According to MACE-MPA-0 (machine-learned potential), Fe3Mn2Ni7 (space group Pmmm) has a shear modulus (Hill average) of 98.03 GPa and a Young's modulus (Hill average) of 247.8 GPa.
At the SevenNet-0 (machine-learned potential) level, ThHf2O6 (space group P-31m) shows a shear modulus (Hill average) of 63.23 GPa, a Young's modulus (Hill average) of 168.2 GPa, a highest zone-centre vibration of the computed cell of 651.2 cm⁻¹, a Poisson's ratio (Hill average) of 0.330, a longitudinal speed of sound in a polycrystal of 5.296 km/s and a transverse speed of sound in a polycrystal of 2.669 km/s.
According to PET-OMat-S (machine-learned potential), Ge2SSe (space group R-3m) has a shear modulus (Hill average) of 33.93 GPa, a Young's modulus (Hill average) of 85.10 GPa, an elastic constant C11 of 102.3 GPa, an elastic constant C12 of 29.07 GPa, an elastic constant C13 of 43.37 GPa and an elastic constant C33 of 83.02 GPa.
According to PET-OMat-S (machine-learned potential), W2CrOsO12 (space group Imm2) has a shear modulus (Hill average) of 97.79 GPa, a Young's modulus (Hill average) of 239.6 GPa, a Poisson's ratio (Hill average) of 0.225, a longitudinal speed of sound in a polycrystal of 6.798 km/s, a transverse speed of sound in a polycrystal of 4.048 km/s and an elastic Debye temperature of 554.3 K.
At the PET-OMat-S (machine-learned potential) level, V5CN4 (space group I4/m) shows a shear modulus (Hill average) of 143.9 GPa, a Young's modulus (Hill average) of 371.6 GPa, an elastic constant C11 of 474.6 GPa, an elastic constant C12 of 236.2 GPa, an elastic constant C13 of 156.9 GPa and an elastic constant C33 of 616.0 GPa.
At the PET-OMAD-S (machine-learned potential) level, HfVSiGe (space group Cm) shows a shear modulus (Hill average) of 43.02 GPa, a Young's modulus (Hill average) of 116.6 GPa, a highest zone-centre vibration of the computed cell of 402.2 cm⁻¹, a Poisson's ratio (Hill average) of 0.356, a longitudinal speed of sound in a polycrystal of 4.667 km/s and a transverse speed of sound in a polycrystal of 2.209 km/s.
At the PET-OMAD-S (machine-learned potential) level, CSi5N8 (space group F-43m) shows a shear modulus (Hill average) of 179.1 GPa, a Young's modulus (Hill average) of 451.3 GPa, an elastic constant C11 of 567.0 GPa, an elastic constant C12 of 186.3 GPa, an elastic constant C44 of 172.0 GPa and a Poisson's ratio (Hill average) of 0.260.
At the PET-MAD-S 1.6 (machine-learned potential) level, V2NbMo2C5 (space group I4/mmm) shows a shear modulus (Hill average) of 137.7 GPa, a Young's modulus (Hill average) of 351.4 GPa, an elastic constant C11 of 425.9 GPa, an elastic constant C12 of 252.8 GPa, an elastic constant C13 of 107.9 GPa and an elastic constant C33 of 563.3 GPa.
According to r²SCAN+D3(BJ), InGa2Al3As6 (space group P31m) has a shear modulus (Hill average) of 41.96 GPa, a Young's modulus (Hill average) of 105.9 GPa, an elastic constant C11 of 135.9 GPa, an elastic constant C12 of 50.61 GPa and an elastic constant C13 of 33.80 GPa.
At the GGA-PBE level, InAl3O6 (space group Cm) shows a shear modulus (Hill average) of 74.59 GPa, a Young's modulus (Hill average) of 193.5 GPa, a Poisson's ratio (Hill average) of 0.297, a longitudinal speed of sound in a polycrystal of 7.617 km/s and a transverse speed of sound in a polycrystal of 4.094 km/s.
According to GFN1-xTB (tight binding), cubic AlP has a shear modulus (Hill average) of 37.88 GPa, a Young's modulus (Hill average) of 96.22 GPa, an elastic constant C11 of 103.1 GPa, an elastic constant C12 of 53.09 GPa, an elastic constant C44 of 50.02 GPa and a Poisson's ratio (Hill average) of 0.270.
At the SevenNet-l3i5 (machine-learned potential) level, FeAlN2O8 (space group C2) shows a shear modulus (Hill average) of 17.48 GPa and a Young's modulus (Hill average) of 47.63 GPa.
At the MACE-MPA-0 (machine-learned potential) level, AuPd2NiSi4 (space group Pm) shows a shear modulus (Hill average) of 47.96 GPa and a Young's modulus (Hill average) of 128.8 GPa.
According to PET-OMat-S (machine-learned potential), RbAu3PI (space group P3m1) has a shear modulus (Hill average) of 5.55 GPa, a Young's modulus (Hill average) of 13.80 GPa, an elastic constant C11 of 24.82 GPa, an elastic constant C12 of 9.02 GPa, an elastic constant C13 of 5.03 GPa and an elastic constant C33 of 7.79 GPa.
At the MACE-MPA-0 (machine-learned potential) level, RhCo (space group P3m1) (ordering with P3m1 symmetry, 38% of pairs unlike) shows a shear modulus (Hill average) of 113.5 GPa, a Young's modulus (Hill average) of 292.0 GPa, a highest zone-centre vibration of the computed cell of 255.0 cm⁻¹ and an energy relative to the P63/mmc order of 4.774 meV/atom.
At the CHGNet 0.3.0 (machine-learned potential) level, PdCd3 (space group Pm-3m) shows a shear modulus (Hill average) of 11.22 GPa, a Young's modulus (Hill average) of 32.24 GPa, an elastic constant C11 of 95.35 GPa, an elastic constant C12 of 78.82 GPa, an elastic constant C44 of 13.78 GPa and a Poisson's ratio (Hill average) of 0.436.